{"compound": "Li2ThSnS4", "space_group": "P2/m", "method": "r2SCAN", "n-type DOS effective mass [m0]": 1.2, "CB effective density of states at 300 K [per cm³]": 3.5e+19, "energy of the next conduction band above the lowest one [eV]": 0.40, "hole effective mass [m0]": 0.73, "hole DOS mass m_dh [m0]": 3.2, "effective density of states for holes at T = 300 K [per cm³]": 1.4e+20}
{"compound": "SrFeP2O7", "space_group": "P2_1/c", "method": "r2SCAN+U", "n-type DOS effective mass [m0]": 28, "CB effective density of states at 300 K [per cm³]": 3.7e+21, "E(next same-spin CB) − E(lowest CB) [eV]": 0.00, "hole effective mass [m0]": 47, "hole DOS mass m_dh [m0]": 19, "effective density of states for holes at T = 300 K [per cm³]": 2.1e+21}
{"compound": "Bi2NiGaO6", "space_group": "R3", "method": "r2SCAN+U", "n-type DOS effective mass [m0]": 5.5, "CB effective density of states at 300 K [per cm³]": 3.2e+20, "E(next same-spin CB) − E(lowest CB) [eV]": 3.07, "hole effective mass [m0]": 4.8, "hole DOS mass m_dh [m0]": 10, "effective density of states for holes at T = 300 K [per cm³]": 8.3e+20}
{"compound": "Ba2Sr2Bi2S", "space_group": "I4/mmm", "method": "r2SCAN+rVV10", "n-type DOS effective mass [m0]": 0.34, "CB effective density of states at 300 K [per cm³]": 5e+18, "energy of the next conduction band above the lowest one [eV]": 0.48, "hole effective mass [m0]": 0.60, "hole DOS mass m_dh [m0]": 1.5, "effective density of states for holes at T = 300 K [per cm³]": 4.4e+19}